r2SCAN meta-GGA gives EuCdSn (P6₃mc) a spin polarisation in the vicinity of the Fermi level of 96.04 % and a largest single-site spin moment (m_max) of 6.946 μB. GGA-PBEsol predicts that CePdSb (P6₃/mmc) (remark: doubtful: the average over energy may be far from the value at the Fermi level itself, and can even change the other way) has a spin polarisation in the vicinity of the Fermi level of 72.54 %. DFT-LDA predicts that a sheet of VSb3Se8 (R-3m) (1 layer) (remark: doubtful) has a spin polarisation in the vicinity of the Fermi level of 37.35 %. r2SCAN meta-GGA predicts that Pd-site Cu (Cu_Pd) (next to 4 Mo and 8 Pd) in MgMoPd₆ (P4/mmm) (substitution level 1/24) has a spin polarisation in the vicinity of the Fermi level of 31.68 %. r2SCAN meta-GGA predicts that Co5Ni3 (Cmmm) has a spin polarisation in the vicinity of the Fermi level of -70.64 % and a largest single-site spin moment (m_max) of 1.943 μB. GGA-PBEsol gives Eu (0001) (P6₃/mmc) (film thickness 12.2 Å) a spin polarisation in the vicinity of the Fermi level of 45.17 % and a largest single-site spin moment (m_max) of 7.292 μB. r2SCAN+rVV10 gives the (110) surface of Pt3Ni (Pmmm) (4.4 Å film) (remark: doubtful) a spin polarisation in the vicinity of the Fermi level of -28.70 %. r2SCAN meta-GGA gives Ni5Cu7 (P3m1) (remark: doubtful) a spin polarisation in the vicinity of the Fermi level of -51.37 %. SOGGA gives Co-site Pt (Pt_Co) in Heusler FeCo₂Ge (substitution level 1/16) (remark: doubtful) a spin polarisation in the vicinity of the Fermi level of -67.14 %. r2SCAN meta-GGA gives the neutral La vacancy (V_La) in LaCr₂Si₂C (P4/mmm) (24-atom supercell) a spin polarisation in the vicinity of the Fermi level of -3.78 % and a net spin magnetisation per cell of 11.7 μB. GGA-PBEsol predicts that the neutral Al vacancy (V_Al) (site 2 of 3) in Fe₄CoAl₅ (P4/mmm) (40-atom supercell) has a spin polarisation in the vicinity of the Fermi level of -49.68 %, a net spin magnetisation per cell of 13.49 μB and a largest single-site spin moment (m_max) of 1.560 μB. rVV10 gives W₃VS₄Te₄ (P3m1) a spin polarisation in the vicinity of the Fermi level of -15.25 % and a largest single-site spin moment (m_max) of 0.797 μB. r2SCAN meta-GGA gives O-site S (S_O) (site 3 of 4) in V₂TiMoO₈ (Cmm2) (substitution level 1/16) (remark: doubtful) a spin polarisation in the vicinity of the Fermi level of 69.28 % and a net spin magnetisation per cell of 6.074 μB. r2SCAN+rVV10 gives a neutral Se vacancy in CoSe (P-3m1) (36-atom cell) (remark: doubtful) a spin polarisation in the vicinity of the Fermi level of -23.12 % and a largest single-site spin moment (m_max) of 2.137 μB. HSE06 hybrid DFT predicts that the (110) surface of Ir3Co4Pt (P4mm) (3.7 Å film) has a spin polarisation in the vicinity of the Fermi level of -31.63 % and a largest single-site spin moment (m_max) of 2.346 μB. GGA-PBEsol predicts that NaCl-type AmP (001) (film thickness 11.3 Å) has a spin polarisation in the vicinity of the Fermi level of 99.32 % and a largest single-site spin moment (m_max) of 5.839 μB. r2SCAN+rVV10 gives C-site Se (Se_C) in Cr₄AuGaC₂ (P6̄m2) (substitution level 1/8) a spin polarisation in the vicinity of the Fermi level of 21.16 %, a net spin magnetisation per cell of 29.36 μB and a largest single-site spin moment (m_max) of 2.820 μB. DFT-LDA predicts that the (100) surface of MnAu3 (I4/mmm) (8.0 Å film) has a spin polarisation in the vicinity of the Fermi level of -32.58 % and a largest single-site spin moment (m_max) of 4.273 μB. HSEsol predicts that the (001) surface of CrCu8 (I4/mmm) (3.6 Å film) (remark: doubtful) has a spin polarisation in the vicinity of the Fermi level of -39.13 %. HISS predicts that a film, in (0001) orientation, of MnPt₂Ni₉ (approximately 12 Å thick, {111} in cubic notation, with palladium replacing the outermost nickel) has a spin polarisation in the vicinity of the Fermi level of 2.54 % and a largest single-site spin moment (m_max) of 4.326 μB. r2SCAN+rVV10 gives Ti-site Cr (Cr_Ti) in corundum-type Ti₂O₃ (R3̄c) (25% Cr substitution) a spin polarisation in the vicinity of the Fermi level of 9.21 %, a net spin magnetisation per cell of 2.15 μB and a largest single-site spin moment (m_max) of 2.391 μB. GGA-PBEsol gives the neutral Y vacancy (V_Y) in YZr₂Ni₉ (P4/mmm) (48-atom supercell) a spin polarisation in the vicinity of the Fermi level of -7.03 %, a net spin magnetisation per cell of 1.189 μB and a largest single-site spin moment (m_max) of 0.118 μB. GGA-PBEsol gives Cu-site Co (Co_Cu) in Pd₇Cu (Fm3̄m) (substitution level 1/4) a spin polarisation in the vicinity of the Fermi level of -15.65 % and a largest single-site spin moment (m_max) of 2.250 μB. r2SCAN meta-GGA predicts that Ga-site Re (Re_Ga) in Heusler Co₂MnGa (12.5% Re substitution) (remark: doubtful: the average over energy may be far from the value at the Fermi level itself, and can even change the other way) has a spin polarisation in the vicinity of the Fermi level of 18.60 %.